DFT results

Crystal, Space group, Method, Remark, Result
Zr3NbN, Pm-3m, r²SCAN, the crystal is unstable, exothermicity of the reaction with Mg(s) 0.43 eV per Mg atom
C9 Rb1, P6/mmm, r²SCAN, -, exothermicity of the reaction with Mg(s) 0.00 eV per Mg atom; first-step mass gain due to Mg uptake 0.0 %
Al3 Ni2 Ru1 Y3, P-62m, r²SCAN, the crystal is unstable, exothermicity of the reaction with Mg(s) 1.03 eV per Mg atom
In1 O1 Sc3, P6_3/mmc, r²SCAN, -, exothermicity of the reaction with Mg(s) 0.00 eV per Mg atom; first-step mass gain due to Mg uptake 0.0 %
Al1 Hf2 N1, R-3m, r²SCAN, the crystal is unstable, exothermicity of the reaction with Mg(s) 0.01 eV per Mg atom
Nb3MoB8, P6/mmm, r²SCAN, the crystal is unstable, exothermicity of the reaction with Mg(s) 1.52 eV per Mg atom
Y6CN2, C2/m, r2SCAN+rVV10, the crystal is unstable, exothermicity of the reaction with Mg(s) 0.43 eV per Mg atom
Ru2 Si2 Y1, I4/mmm, r²SCAN, -, exothermicity of the reaction with Mg(s) 0.00 eV per Mg atom; first-step mass gain due to Mg uptake 0.0 %
C1 Te1 Y2, P6_3/mmc, r2SCAN+rVV10, -, exothermicity of the reaction with Mg(s) 0.00 eV per Mg atom; first-step mass gain due to Mg uptake 0.0 %
Mg1 N1 Sc3, Pm-3m, r²SCAN, -, exothermicity of the reaction with Mg(s) 0.05 eV per Mg atom; first-step mass gain due to Mg uptake 11.2 %
B3 Lu1, Pbam, r²SCAN, the crystal is unstable, exothermicity of the reaction with Mg(s) 0.42 eV per Mg atom
B3 Ho1, Pmc2_1, r²SCAN, the crystal is unstable, exothermicity of the reaction with Mg(s) 0.02 eV per Mg atom
Ni2 O1 Ti4, R3m, r²SCAN, -, exothermicity of the reaction with Mg(s) 0.00 eV per Mg atom; first-step mass gain due to Mg uptake 0.0 %
Sc2B2O, Amm2, r²SCAN, the crystal is unstable, exothermicity of the reaction with Mg(s) 5.48 eV per Mg atom
Y2Ti2Cu2O, I4/mmm, r²SCAN, the crystal is unstable, exothermicity of the reaction with Mg(s) 0.55 eV per Mg atom
N2 Ta1 Y1, P6_3/mmc, r2SCAN+rVV10, the crystal is unstable, exothermicity of the reaction with Mg(s) 0.90 eV per Mg atom
η-Ti4Cu2O, -, r²SCAN, -, exothermicity of the reaction with Mg(s) 0.00 eV per Mg atom; first-step mass gain due to Mg uptake 0.0 %
C3 K1 Y1, Pmmn, r²SCAN, the crystal is unstable, exothermicity of the reaction with Mg(s) 0.01 eV per Mg atom
Mg2 N1 Sc2, R-3m, vdW-DF-cx, the crystal is unstable, exothermicity of the reaction with Mg(s) 0.05 eV per Mg atom
CsY3ThCoNi2C9, Pmn21, r²SCAN, the crystal is unstable, exothermicity of the reaction with Mg(s) 0.04 eV per Mg atom
CaBe2Ge2-type YIr2Si2, -, r²SCAN, the crystal is unstable, exothermicity of the reaction with Mg(s) 0.13 eV per Mg atom
Ti2AlN, P4/nmm, r²SCAN, -, exothermicity of the reaction with Mg(s) 0.00 eV per Mg atom; first-step mass gain due to Mg uptake 0.0 %
Pu2C3-type yttrium sesquicarbide, -, r²SCAN, the crystal is unstable, exothermicity of the reaction with Mg(s) 0.07 eV per Mg atom